First-principles data

Formula & Space group & Case & Theory & Remark & Result \\
\hline
gallium zinc oxide (amorphous, 2 Ga per 1 Zn) & - & O atom (bonded to 3 Ga; 2.85 Å from the defect) at interstitial H (charge +1; as a hydroxyl; nearest metals Zn at 2.4 Å, Ga at 2.5 Å, Ga at 2.8 Å, Ga at 2.8 Å and Ga at 2.9 Å) & LAK on r2SCAN geometries & such values missed their lab check; a learned potential made the glass; includes a lasting rearrangement of the glass & ¹⁷O NMR quadrupolar coupling parameter C_Q 5.16 MHz \\
monoclinic ZrO2 & P21/c & Sc on Zr's site next to Ta on Zr's site, charge +1, spin 1/2, about C1 symmetry & r2SCAN on HSE06 geometries & - & N↑ − N↓ summed over all O atoms 1.05 electrons; N↑ − N↓ summed over all Sc atoms -0.01 electrons; N↑ − N↓ summed over all Ta atoms 0.00 electrons; N↑ − N↓ summed over all Zr atoms -0.04 electrons \\
Re atom occupying an Zr site in amorphous ZrB2 & - & mean over sites & PBEsol on r2SCAN geometries & not checked against measurements; a learned potential made the glass; sites were chosen for an easy hop of the host's atom & E_bind to an adjacent Zr vacancy (> 0 for attraction) 0.15 eV \\
the reaction MoI4* → MoI3* + I* on Mo(110) precovered with 7.1 CH3 per nm² & - & 1.12 nm² cell & optB88-vdW//rev-vdW-DF2 & the same calculation in rev-vdW-DF2 missed its lab check on clean surfaces' barriers; the layer rearranges into a higher form than its reference, and a lower one may exist & apparent activation barrier, referenced to the gas-phase reactant -0.37 eV \\